First-principles data

NbTe2Br2 (space group P-1), +3% biaxial strain in the (001) plane by rVV10 → wavenumber of the lowest-lying optical phonon at the Brillouin zone centre (negative if imaginary) 49.96 cm⁻¹
GeNi3Si2 (space group No. 99) by DFT (LDA) → density of states within about 0.2 eV of the Fermi energy 0.534 states/eV per atom
Ba4Ge3O10 (space group I4/mmm) by DD-r2SCANH+SOC → calculated VBM–CBM gap 2.7 eV
AgHf4N2S (space group No. 187) by BLYP → V/N 16 Å^3/atom
ZnAuHfMg (space group No. 216) by DFT (LDA) → wavenumber of the lowest-lying optical phonon at the Brillouin zone centre (negative if imaginary) 113.5 cm⁻¹
Ni2AuAl (space group P4/mmm) by OFR2 → Fermi-surface average of vF 2.442 10⁵ m/s
In4ZnSb4S (space group No. 160) by r2SCAN+rVV10 → E_form -0.2 eV atom⁻¹
Sn4MgSe5 (space group No. 166), +1% equibiaxial strain in (0001), other strain components zero by DFT-r2SCAN → average nearest-neighbor distance 2.961 angstrom, shortest Sn–neighbor distance in the first coordination shell 3.008 angstrom, distance from tin to the furthest atom in its first coordination sphere 3.054 angstrom
fluorite zirconium oxide by SOGGA11-X → calculated VBM–CBM gap 7.2 eV; vs lab value: band gap 5.8 eV (cubic fluorite, indirect)
Sr3STe2 (space group No. 164) by DFT-PBEsol → elastic stiffness constant C13 28.77 GPa, elastic stiffness constant C33 64.54 GPa, elastic stiffness constant C44 34.14 GPa, Poisson's ratio (Hill) 0.244, aggregate compressional wave velocity VP 3.978 km/s, vt (polycrystal) 2.316 km/s
HHgCl3 (space group No. 2), pressurized to 3 GPa by HSE06+D3 → wavenumber of the lowest-lying optical phonon at the Brillouin zone centre (negative if imaginary) 23.48 cm⁻¹
PdTiZr2Si4 (space group No. 6) by DFT-r2SCAN → V/N 16 Å^3/atom